{"formula": "InGaBAs3", "sg": "P3m1, #156", "xc": "PBEsol", "volume [Å³/atom]": 21.3}
{"formula": "WS2", "sg": "Pa-3", "xc": "rev-vdW-DF2", "density of states within about 0.4 eV of the Fermi level [states/eV per atom]": 1.035, "shear modulus (Hill average) [GPa]": 59.80, "Young's modulus (Hill average) [GPa]": 158.8, "energy relative to the R3m structure [meV/atom]": 654.1, "Poisson's ratio (Hill average)": 0.328, "longitudinal speed of sound in a polycrystal [km/s]": 5.396, "experiment": "WS2 (P63/mmc): Young's modulus = 302.4 GPa (monolayer)"}
{"formula": "B1 RbBr", "case": "at p = 4 GPa", "xc": "PW91+SOC", "calculated smallest direct gap [eV]": 4.603, "experiment": "RbBr (rocksalt, Fm-3m) at ambient pressure: band gap = 7.4 eV"}
{"formula": "LaYO3", "sg": "P3m1, #156", "xc": "PBEsol", "volume [Å³/atom]": 14.7}
{"formula": "Mg2CdZnO4", "sg": "R3m, #160", "xc": "SevenNet-l3i5 (machine-learned potential)", "shear modulus (Hill average) [GPa]": 65.98, "Young's modulus (Hill average) [GPa]": 172.7, "elastic constant C11 [GPa]": 241.0, "elastic constant C12 [GPa]": 104.5, "elastic constant C13 [GPa]": 95.73, "elastic constant C33 [GPa]": 279.7}
{"formula": "NaCuCl2", "sg": "R-3m", "case": "on the lattice of NaCuBr2", "xc": "PBEsol", "remark": "doubtful", "hole mass (harmonic mean over directions) [m_e]": 2.534}
{"formula": "La2Cl3Br3", "sg": "Pm, #6", "case": "strained +3.6% in shear between [010] and [001]", "xc": "PBE", "remark": "doubtful", "hole mass (harmonic mean over directions) [m_e]": 1.032}
{"formula": "TiSiN2O", "sg": "Cc, #9", "xc": "r2SCAN", "lattice constant a [Å]": 9.546, "lattice constant b [Å]": 5.801, "lattice constant c [Å]": 5.085, "density [g/cm³]": 2.830, "mean distance to the nearest neighbour [Å]": 1.707, "β of the conventional cell [°]": 90.26}
{"formula": "Au5Cu", "sg": "R32", "xc": "PBE", "volume [Å³/atom]": 17.1}
{"formula": "Li7HfO6", "sg": "R3, #146", "xc": "r2SCAN", "remark": "doubtful: it includes the strain energy of another functional's geometry", "formation energy [eV/atom]": -2.33}
{"formula": "hcp Co", "sg": "P63/mmc", "xc": "LDA", "net magnetic moment [μB/atom]": 1.54, "experiment": "saturation moment per atom = 1.715 μB (hcp, 0 K)"}
{"formula": "Pb2STe", "sg": "P4/nmm, #129", "case": "at p = 3 GPa", "xc": "PET-MAD-S 1.6 (machine-learned potential)", "volume [Å³/atom]": 29.2}
{"formula": "EuGa2S2Se2", "sg": "Pm, #6", "case": "(001)-plane biaxial strain: +1.5%", "xc": "PBE", "lattice constant a [Å]": 6.209, "lattice constant b [Å]": 10.86, "lattice constant c [Å]": 6.199, "density [g/cm³]": 4.711, "mean distance to the nearest neighbour [Å]": 2.471, "shortest distance from Se to its first shell of neighbours [Å]": 2.419}
{"formula": "LaAlTa2S8", "sg": "Cm, #8", "case": "(001)-plane biaxial strain: -2%", "xc": "r2SCAN", "calculated band gap [eV]": 1.13}
{"formula": "MnNBr", "sg": "P-6m2, #187", "case": "at p = 1 GPa", "xc": "rVV10", "remark": "not the ground state", "lattice constant a [Å]": 3.522, "lattice constant c [Å]": 10.26, "density [g/cm³]": 4.484, "mean distance to the nearest neighbour [Å]": 2.125, "shortest distance from Mn to its first shell of neighbours [Å]": 2.135, "longest distance from Mn to its first shell of neighbours [Å]": 2.671}
{"formula": "AgAlO2", "sg": "Pna21", "case": "+1.2% biaxial strain in the (010) plane", "xc": "HSE06@PBE", "calculated smallest direct gap [eV]": 2.542}
{"formula": "Al8P5As2Sb", "sg": "R3m, #160", "xc": "PET-OMat-S (machine-learned potential)", "shear modulus (Hill average) [GPa]": 40.42, "Young's modulus (Hill average) [GPa]": 102.0, "elastic constant C11 [GPa]": 129.6, "elastic constant C12 [GPa]": 44.75, "elastic constant C13 [GPa]": 36.97, "elastic constant C33 [GPa]": 148.0}
{"formula": "Pb2SSe", "sg": "P3m1, #156", "xc": "PBE", "mean electron effective mass [m_e]": 0.29}
{"formula": "YSc4InN6", "sg": "C2/m, #12", "xc": "MACE-MPA-0+D3(BJ) (machine-learned potential)", "volume [Å³/atom]": 11.9}
{"formula": "InGaAlAs3", "sg": "Cm, #8", "xc": "PBE", "mean electron effective mass [m_e]": 0.04}
{"formula": "hexagonal Ti3Sn", "case": "strained +4.5% in shear between [11-20] and [0001]", "xc": "PBEsol", "calculated band gap [eV]": 0.00}
{"formula": "2H-LiNbS2", "sg": "P63/mmc, #194", "xc": "CHGNet 0.3.0 (machine-learned potential)", "remark": "without LO-TO splitting", "highest zone-center phonon frequency [cm-1]": 307}
{"formula": "GaAlO3", "sg": "Pm-3m, #221", "case": "same cell size and shape as InAlO3", "xc": "PBEsol", "mean distance to the nearest neighbour [Å]": 1.991, "mean distance from the Ga site to its 12 nearest neighbours [Å]": 2.600}
{"formula": "InAlN2", "sg": "P3m1", "xc": "MACE-MPA-0 (machine-learned potential)", "volume [Å³/atom]": 13.2}